[DFT (LDA)] wurtzite GaN with hafnium substituted on 18.8% of cation sites and a compensating cation-vacancy concentration of 6.25% of cation sites, fully relaxed, single Ga36Hf9N48 SQS, single domain (remark: not checked against measurements): piezoelectric constant e31 = -0.45 C/m², piezoelectric constant e15 = -0.31 C/m², piezoelectric constant e31,f of a clamped film = -1.21 C/m²
[rev-vdW-DF2] Ni/Si-terminated NiSi(010) with one Ni atom 3.3 Å below the surface replaced by Cl, cell edges b₀ < a₀ < c₀ (remark: metastable, as a structure with a displaced host atom lies lower): height of Cl above the clean surface's top atoms = -3.10 Å, displacement of Cl from the lattice site = 0.78 Å, distance from Cl to the nearest Ni = 2.18 Å, distance from Cl to the nearest Si = 2.34 Å, Bader charge of Cl = -0.77 e, largest displacement of a host atom = 0.68 Å
[PBEsol (partly with r²SCAN force constants) + T-matrix and Boltzmann transport] rutile SnO2 (P42/mnm), Y on Sn's site, charge -1, no free-carrier scattering, averaged over directions (remark: the same calculation in r2SCAN missed its lab check on dopants that give free carriers; the defect's scattering is probably a little low): lattice thermal conductivity at 300 K (1e17 defects/cm³) = 38.4 W/(m K), lattice thermal conductivity at 300 K (1e18 defects/cm³) = 38.3 W/(m K), lattice thermal conductivity at 300 K (1e19 defects/cm³) = 37.6 W/(m K), lattice thermal conductivity at 300 K (1e20 defects/cm³) = 33.1 W/(m K), lattice thermal conductivity at 300 K (1e21 defects/cm³) = 20.0 W/(m K)
[r²SCAN+rVV10] bare Cu(111), F atom (bonded to Hf, and to Cu of the surface; one of 2 alike) of intact adsorbed HfF4, coverage 1.14 per nm²: bond length F-Hf = 1.99 Å, bond length F-Cu (to the surface) = 2.15 Å, height above the adsorbate-free surface's top heavy atom = 2.2 Å
[HSE06-D3(BJ)//r²SCAN+rVV10] otherwise H-terminated 4H-SiC(000-1) with bilayer steps, reaction GeH4(g) → GeH3* + H* (dissociative adsorption) at two neighbouring atoms of a step's edge (bare Si and bare Si), 2.62 nm² simulation cell (remark: r2SCAN+rVV10 missed its lab check on barriers; a barrierless path may exist; a spin crossing wasn't calculated; its electronic state is in doubt): reverse barrier = 3.10 eV
[rev-vdW-DF2] the reaction Ti(NH2)F* → TiF* + NH2* on N/Ti-terminated TiN(100) (remark: this method missed its lab check; the saddle is mainly another motion than the bond's breaking; the top lies below the separated reactants or products): activation barrier from the adsorbed reactant = 1.90 eV
[hybrid DFT (HSE06)] interstitial O near the interface of SiO2 on Si(001) under 1.5% biaxial compression, 8.1 Å into the Si from interface 1, bonded to 2 Si at charge 0 (remark: one site in one model; shallow levels aren't counted): stable charge across the gap of Si = 0.00 e
[TASK on r²SCAN geometries] β-Ga2O3 (C2/m) with Ce on 8.33% of the Ga sites (3.2×10²¹ cm⁻³), periodic array of neutral dopants, site beside 6 O, at the undoped r2SCAN lattice, no spin-orbit coupling (remark: not checked against measurements; dopant states pin the Fermi level, so the carrier count is an estimate): magnetic moment per dopant = 0.90 μB, magnetic moment on Ce = 0.85 μB, magnetic moment on Ce's neighbors = -0.04 μB
[r²SCAN+rVV10//rev-vdW-DF2] step from cyclo[CCH(O)CH2CH2CCHCH2CH2]* and O* (initial state) to cyclo[CCH(O)CH2CH2CCHCH2CH]* and OH* (final state) on the Ru(0001) facet (remark: the same calculation in rev-vdW-DF2 missed its lab check): activation barrier from the separately adsorbed reactants = 1.41 eV
[HSE06 on r²SCAN geometries] V2N (P-31m), Ru migration by the interstitial mechanism (remark: not checked against measurements; a hybrid on so coarse a k-mesh is unreliable in a metal): migration barrier (within the (001) plane) = 2.12 eV
[RPBE//r²SCAN+rVV10] biaxially strained (+3.0%) clean Si(001)-(2×1), reaction Ga (second layer) + Si (top layer) → Ga (top layer) + Si (second layer) (direct exchange between the top two layers; the two bonded atoms swap places directly, with no adatom or vacancy to help), 2.51 nm² simulation cell (remark: not checked against measurements; a bare dimer is flat rather than buckled in some state; a structure isn't fully relaxed; its electronic state is in doubt; on this stretched face a flat dimer may be lower; other bonds change too): activation barrier = 1.33 eV, reverse barrier = 1.86 eV
[PBEsol ΔSCF on r²SCAN+rVV10 geometries] clean (110) surface of tungsten, surface W atom (bonded to 10 W, and to 2 C of the adsorbate; 0.1 Å above the adsorbate-free surface's top heavy atom) beside intact adsorbed 1,3-dimethylimidazol-2-ylidene, areal coverage of 0.88 per square nanometer (remark: its lab check passed, but had no case like this): core-level W 4f7/2 binding energy (from the Fermi level, calibrated to one measured line) = 31.28 eV, core-level W 4f7/2 binding-energy shift (relative to the substrate's own line) = -0.11 eV
[r²SCAN on HSE06 geometries] alpha-alumina, H–C complex (H_i–C_O), charge 0, spin 1/2, about C1 symmetry, nucleus: Al with 5 O at 1.84 to 2.03 Å, 1 C at 1.97 Å and 1 H at 2.11 Å, 1.97 Å from the atom with the most spin: quadrupole coupling eQVzz/h of ²⁷Al = -8.59 MHz, net spin on the atom (in its Voronoi cell) = 0.031 electrons
[optB88-vdW//rev-vdW-DF2] cyclo[C(CH2)CHCHCHCH] adsorbed on Al/Sc-terminated Al3Sc(111) (remark: the same calculation in rev-vdW-DF2 missed its lab check): adsorption energy (negative if bound) = -2.45 eV, formation energy (against CH4(g) and H2(g)) = 5.32 eV
[DFT (r2SCAN)] solute Pd at a Σ = 3 (110) twist boundary in BCC Mo, one segregated atom for every 0.84 nm² of boundary (remark: only its sign was checked against measurements): Rice-Wang change in the work of separation per solute atom (negative if embrittling) (solute left where the cleavage finds it) = -0.76 eV, change in the work of separation per area (solute left where the cleavage finds it) = -0.14 J/m²
[ωB97M-V/SMD//B3LYP-D4 with no outer waters] [Pb(NO3)(OH)(H2O)2] species in an aqueous medium, roughly square pyramidal, singlet, ligand bound by 2 O; ligand, in any protonation state: nitrate: intrinsic atomic orbital charge on Pb = 1.26 e, intrinsic atomic orbital charge on the NO3 ligand = -0.83 e, mean intrinsic atomic orbital charge per water ligand = 0.11 e, intrinsic atomic orbital charge on the hydroxide ligand = -0.65 e, intrinsic atomic orbital charge on the most positive H = 0.426 e
[B2GP-PLYP-D3(BJ)//ωB97X-D3(BJ)] gas-phase dissociative ionization e⁻ + nacnac → CH3NCCHC(CH3)NCH3⁺ + CH3 + 2 e⁻, parent molecule: the neutral radical of the N,N'-dimethyl-2,4-pentanediiminato ligand (remark: not checked against measurements; spin-contaminated): thermochemical threshold energy at 0 K = 8.78 eV
[RPBE//rev-vdW-DF2] cleavage of chlorine from surface-bound SiHCl3, with SiHCl2 and Cl both staying adsorbed, on Mo3Si(110) terminated by silicon (remark: DFT didn't follow the whole path; the reactant is unbound in this method, so this means little): activation barrier from the adsorbed reactant = 0.08 eV
[DFT (r2SCAN)] InGaZnO4 (IGZO) (P2/m, No. 10), O–Al complex (O_i–Al_Zn), Ga and Zn arranged in rows, defect of C1 symmetry in the +1 charge state: bond length O-O (at the defect) = 1.449 Å, mean distance from Al to 4 O neighbours (for the defect's Al) = 1.833 Å, net spin moment = 0 μB
[RPBE//rev-vdW-DF2] SiCl4 adsorbed on Si-terminated PtSi(011) (axes b < a < c) precovered with 15.8 Si per nm², periodic surface cell of 1.58 square nanometres (remark: the same calculation in rev-vdW-DF2 missed its lab check on clean surfaces; the search may have missed a lower arrangement of the layer): adsorption energy (negative if bound) = 0.25 eV, change in adsorption energy from the clean surface (positive if weaker) = 0.01 eV
[ωB97M-V//ωB97X-D3(BJ)] ion-pair production in the gas phase (e + MoF3Cl3 → MoF2Cl3⁺ + F⁻ + e) (remark: not checked against measurements): thermochemical threshold energy at 0 K = 9.00 eV
[DD-r²SCAN] germanium-I, H–Sn complex (H_i–Sn_Ge), total magnetic moment 1 μB for q = 0 and 0 μB for q = -1 (remark: one charge is never the lowest (negative U); such values missed their lab check): emission width at 0 K (electron capture at charge 0) = 0.09 eV, emission width at 0 K (hole capture at charge -1) = 0.07 eV
[r²SCAN+rVV10] anatase cell of 8 TiO2 units in which gallium replaces 4 of the titanium atoms and 2 oxygen atoms are missing, most stable configuration found, fully relaxed cell, P1 symmetry (remark: not checked against measurements; the anatase cell is probably only metastable; the anatase cell is partly reconstructed): shortest lattice constant = 3.371 Å, middle lattice constant = 3.749 Å, longest lattice constant = 10.041 Å, volume per formula unit = 31.72 Å³, largest displacement from an ideal site = 1.45 Å
[DFT-PBEsol] monoclinic (P21/c) ZrO2 with Te on 12.5% of the cation sites, stress-free, one quasi-random Zr28Te4O64 cell: mean static permittivity (at fixed strain) = 24.6, lowest principal static permittivity (at fixed strain) = 20.7, middle principal static permittivity (at fixed strain) = 25.5, highest principal static permittivity (at fixed strain) = 27.5